DFT results

| compound | system | theory | result |
|---|---|---|---|
| interstitial B at the Σ5 (310)[001] symmetric tilt grain boundary in CsCl-type NiAl | GB coverage of one B atom per 0.52 nm², uniaxial strain along the GB normal at 0 K with no lateral strain, 112-site bicrystal supercell, shortest dimension 5.7 Å, 13 Å between GBs, zero strain at the solute-free bicrystal length, positive in tension | DFT-PBEsol | σnn(ε = 18%) 21.9 GPa |
| substitutional W at the Σ5(310)[001] symmetric tilt grain boundary in fcc Cu | GB coverage of one W atom per 0.20 nm², uniaxial strain along the GB normal at 0 K with no lateral strain, 40-site bicrystal supercell, shortest dimension 3.6 Å, 12 Å between GBs, zero strain at the solute-free bicrystal length, positive in tension | RPBE | σnn(ε = 0%) 0.5 GPa; σnn(ε = 3%) 4.8 GPa; σnn(ε = 6%) 8.4 GPa; σnn(ε = 9%) 11.3 GPa; σnn(ε = 12%) 13.6 GPa; σnn(ε = 15%) 15.2 GPa |